## MgTa2O6 [P321]
r2SCAN meta-GGA results
Bader volume averaged over Mg sites: 4.5 Å^3
Bader volume averaged over Ta sites: 9.1 Å^3
Bader volume averaged over O sites: 12.7 Å^3

## lanthanum rhodium telluride (La3Rh3Te4) [I-43d]
r2SCAN meta-GGA results
Bader volume averaged over La sites: 21.6 Å^3
Bader volume averaged over Rh sites: 20.8 Å^3
Bader volume averaged over Te sites: 30.1 Å^3

## C18H18N8Pd [P-1]
r2SCAN+rVV10 results
Bader volume averaged over Pd sites: 18.8 Å^3
Bader volume averaged over C sites: 9.2 Å^3
Bader volume averaged over N sites: 13.5 Å^3
Bader volume averaged over H sites: 6.4 Å^3

## Ca2MgPN [P4/mmm]
r2SCAN meta-GGA results
Bader volume averaged over Ca sites: 13.1 Å^3
Bader volume averaged over Mg sites: 6.9 Å^3
Bader volume averaged over P sites: 40.3 Å^3
Bader volume averaged over N sites: 19.7 Å^3

## AgC4F2N4P [Pbcm]
r2SCAN meta-GGA results
Bader volume averaged over Ag sites: 22.4 Å^3
Bader volume averaged over C sites: 11.2 Å^3
Bader volume averaged over P sites: 3.0 Å^3
Bader volume averaged over N sites: 22.2 Å^3
Bader volume averaged over F sites: 15.7 Å^3

## Y6Te3Se2 [R-3m]
r2SCAN+rVV10 results
Bader volume averaged over Y sites: 20.6 Å^3
Bader volume averaged over Te sites: 39.2 Å^3
Bader volume averaged over Se sites: 32.4 Å^3

## LaSc2Co9 [R-3m]
r2SCAN meta-GGA results
Bader volume averaged over La sites: 19.0 Å^3
Bader volume averaged over Sc sites: 10.8 Å^3
Bader volume averaged over Co sites: 14.2 Å^3

## intermetallic Zr5IrZn4 [P4/mmm]
r2SCAN meta-GGA results
Bader volume averaged over Zr sites: 15.9 Å^3
Bader volume averaged over Ir sites: 24.3 Å^3
Bader volume averaged over Zn sites: 19.7 Å^3

## rubidium cerium selenide (RbCe2Se3) [P63/mmc]
r2SCAN+rVV10 results
Bader volume averaged over Rb sites: 28.6 Å^3
Bader volume averaged over Ce sites: 22.2 Å^3
Bader volume averaged over Se sites: 37.1 Å^3

## intermetallic NiRh4Ir2Pt2 [C2/m]
r2SCAN meta-GGA results
Bader volume averaged over Ni sites: 10.0 Å^3
Bader volume averaged over Rh sites: 13.6 Å^3
Bader volume averaged over Ir sites: 14.9 Å^3
Bader volume averaged over Pt sites: 15.5 Å^3

## CaCoGa3 [C2/m]
r2SCAN meta-GGA results
Bader volume averaged over Ca sites: 14.1 Å^3
Bader volume averaged over Co sites: 15.3 Å^3
Bader volume averaged over Ga sites: 19.5 Å^3

## strontium calcium magnesium chloride (SrCaMgCl6) [P-31c]
r2SCAN+rVV10 results
Bader volume averaged over Sr sites: 19.2 Å^3
Bader volume averaged over Ca sites: 13.0 Å^3
Bader volume averaged over Mg sites: 5.5 Å^3
Bader volume averaged over Cl sites: 33.7 Å^3

## intermetallic Y3CoNi [C2/m]
r2SCAN meta-GGA results
Bader volume averaged over Y sites: 20.8 Å^3
Bader volume averaged over Co sites: 28.6 Å^3
Bader volume averaged over Ni sites: 23.4 Å^3

## palladium copper antimonide (Pd6CuSb2) [C2/m]
r2SCAN meta-GGA results
Bader volume averaged over Pd sites: 16.1 Å^3
Bader volume averaged over Cu sites: 11.6 Å^3
Bader volume averaged over Sb sites: 17.2 Å^3

## intermetallic SrMgAu [Pnma]
r2SCAN meta-GGA results
Bader volume averaged over Sr sites: 20.8 Å^3
Bader volume averaged over Mg sites: 10.7 Å^3
Bader volume averaged over Au sites: 47.4 Å^3

## calcium bismuth phosphide (Ca8Bi5P) [I-4]
r2SCAN+rVV10 results
Bader volume averaged over Ca sites: 15.5 Å^3
Bader volume averaged over Bi sites: 51.2 Å^3
Bader volume averaged over P sites: 41.4 Å^3